Simulation summary

| crystal | space group | system | functional | remark | result |
|---|---|---|---|---|---|
| HfO2 | Pca21 | F on O's site next to La on Hf's site, charge +1, spin 1/2, on the O site with 3 Hf at a mean 2.10 Å, about C1 symmetry, nucleus: F with 2 Hf at 2.11 to 2.18 Å and 1 La at 2.46 Å, part of the defect, 3.41 Å from the atom with the most spin | PBEsol on HSE06 geometries | a lower, rearranged state exists; the electron may be partly the host's own; in a test radical the isotropic part was over 25% off the all-electron value | isotropic part of the fluorine-19 hyperfine coupling 0.57 MHz; ¹⁹F dipolar hyperfine coupling T (A∥ = A_iso + 2T) 1.24 MHz |
| 5-fold site on the GaF3(01-12) surface | - | ligand transfer F* + Al(C2H5)3 → C2H5* + AlF(C2H5)2, which hands C2H5 to a top Ga atom (originally bonded to 5 F), 2.01 nm² supercell | transition-state theory on rev-vdW-DF2//r2SCAN+rVV10 | r2SCAN+rVV10 missed its lab check on barriers; a lower path may exist; the products lie above the transition state | log10 of the rate constant (s⁻¹) from the adsorbed state at 150 °C 6.7; log10 of the rate constant (s⁻¹) from the adsorbed state at 250 °C 7.8; log10 of the rate constant (s⁻¹) from the adsorbed state at 350 °C 8.6 |
| fluorinated α-Al2O3(0001), with 15.3 bridging F per nm² | - | band of the Al-F stretch of F bonded to two Al (mixed with the symmetric Al-F stretch of F bonded to two Al; motion of the slab's own bonds; 20 modes per cell), 1.4 nm² cell | rev-vdW-DF2 | not checked against measurements | I_IR per cell (E ⊥ surface) 0.0 km/mol |
| bare TiN(100) | - | W atom (in F5W; bonded to 5 F, and to N of the surface) of the adsorbed product of the step WF6 → WF5* + F*, coverage 0.86 per nm² | PBEsol ΔSCF on r2SCAN+rVV10 geometries | its lab check passed, but had no case like this; the program warned about the relaxation's electronic state; its calibration, in a metal, may not carry over; the product may have lower forms; about the mean of a spin-split line; less sure for a transition metal in a compound | binding energy of the W 4f7/2 photoemission line (zero at the Fermi level, calibrated using one measured line) 32.86 eV |